DFT results

[r²SCAN+rVV10//rev-vdW-DF2] Al(C2H5)F2* → AlF2* + C2H5* on Al/Rh-terminated RhAl(110) (remark: this method puts whole depositions too far uphill): ΔE of reaction with adsorbates at infinite separation = 0.14 eV
[HSE06-D3(BJ)//r²SCAN+rVV10 with a ωB97M-V cluster correction] Si0.5Ge0.5(100)-(2×1) with its dimer atoms each bearing one F, etch step H(g) → H (on its neighbour Si), with the surface's Ge-Si parted (the first reaction of H• near the Ge-Si dimer bond of (*Si)2(*SiF)GeF), reactant-state bonds at one Si centre: r(Si–F) = 1.59 Å, r(Si–Ge) = 2.38/2.39/2.46 Å, cell area = 1.22 nm² (remark: not checked against measurements; its electronic state is in doubt; one random arrangement of the alloy): reaction energy from the separated reactants to the product = -1.33 eV
[binary-encounter-Bethe (BEB) theory on Hartree-Fock orbitals with an ωB97M-V threshold] gaseous ZnMe(dmp), name: (3-dimethylaminopropyl)(methyl)zinc (remark: not checked against measurements): peak total electron-impact ionisation cross-section = 21.0 Å², electron energy at which the ionization cross section peaks = 78 eV
[r2SCAN meta-GGA] Ir (space group No. 225), F bound to a monovacancy, F at a site neighboring 9 Ir: F vibrational energy ħω (lowest of three modes, frozen host lattice) = 23 meV, F LVM energy (middle of 3 modes, fixed host) = 23 meV, highest vibrational mode energy ħω of F (host atoms fixed) = 31 meV